Computed values

As3 Cd2 P1 Pb1 Sn1 (space group #1) / PET-OMAD-S (machine-learned potential) / minimum optical phonon frequency ω_min at the Γ point (imaginary modes negative) 43.81 cm-1
C1 Hf1 N3 Zr3 (space group #107) / DFT-PBEsol / ΔHf -1.71 eV per atom
Ag2 Ni1 Sn2 (space group #187), in the NiCu2Sn2 lattice / PBEsol+SOC / D(E) averaged from about 0.2 eV below to about 0.2 eV above EF 0.254 states/eV per atom
Re1 S3 Ta1 Te1 (space group #156) / rVV10 (remark: doubtful) / D(E) averaged from about 0.2 eV below to about 0.2 eV above EF 0.827 states/eV per atom
Al2 Ni3 Pd1 Zr2 (space group #156) / DFT-PBEsol / room-temperature resistivity 25.0 micro-ohm cm
ZrNbGe2Sb2 (space group P4mm), -1% biaxial strain in the (001) plane / MACE-MPA-0 (machine-learned potential) / volume 19.8 Å^3/atom
Ag8 Pt1 (space group #139) / DFT-r2SCAN / density 11.51 g cm⁻³ / average nearest-neighbor distance ⟨dNN⟩ 2.868 Å / mean bond length between the Pt site and its 12 nearest neighbours 2.869 Å
Al1 Zn2 (space group #225) / MS2 / volume 17.4 Å^3/atom
Sn1 Ta3 (space group #223), biaxial ε∥ = -2.4%, (001) plane / HSE12s / calculated bandgap energy 0.00 eV [experiment: unstrained Sn1 Ta3 (A15, Pm-3n): band gap = 0 eV (a metal, no gap)]
B2 P1 Sb1 (space group #160), ε_[0001] = +1%, uniaxial / PET-OMat-S+D3(BJ) (machine-learned potential) / volume 14.7 Å^3/atom
Co2 Sb2 Zr1 (space group #139) / DFT-HSE06 / D(E) averaged from about 0.2 eV below to about 0.2 eV above EF 0.300 states/eV per atom / near-EF spin polarization -33.36 % / maximum spin magnetic moment on a single atom 1.024 μB
Ge3 Pd5 Pt1 (space group #38) / DFT-HSE06 / volume 15.0 Å^3/atom
ordered Ba2Si0.5Ge0.5S2Se2 (space group #6) / MACE-MPA-0 (machine-learned potential) / volume 30.5 Å^3/atom
CaInSiH (space group P3m1), on the lattice of CaInGeH / HISS / minimum optical phonon frequency ω_min at the Γ point (imaginary modes negative) 114.3 cm-1
Bi2 Br2 S1 Te1 (space group #156) / rVV10 / CBM effective mass 0.79 m0
Al2NP (space group R3m) / PBE0 / volume 15.0 Å^3/atom
Ru2 Si1 V1 (space group #225), P = 5 GPa / DFT-HSE06 (remark: not the ground state; without LO-TO splitting) / highest optical phonon frequency at Γ 309 cm-1
Hf1 S5 Se1 Sn2 (space group #8) / r2SCAN+D3(BJ) / volume 23.6 Å^3/atom
Se1 Te2 (space group #58) / rev-vdW-DF2 / energy difference ΔE with respect to the R3m phase 87.74 meV per atom
Co1 Nb1 Si1 (space group #189) / DFT-PBEsol / GH 120.4 GPa / E_VRH 307.9 GPa / C11 373.1 GPa / C12 146.3 GPa / C13 175.5 GPa / C33 344.9 GPa
Pd7 Ti1 (space group #225) / PET-OMat-S (machine-learned potential) / longitudinal wave velocity of the polycrystalline aggregate 4.709 km/s / aggregate shear-wave velocity VS 2.271 km/s / Debye temperature from elastic constants 306.6 K
Pt1 Ru3 (space group #221) / DFT-PBEsol (remark: without LO-TO splitting) / highest optical phonon frequency at Γ 194 cm-1
L12 TiPd3 (space group #221) / optPBE-vdW / minimum optical phonon frequency ω_min at the Γ point (imaginary modes negative) 129.9 cm-1
Au1 Ni4 Sn3 (space group #123) / DFT-PBEsol / volume 14.8 Å^3/atom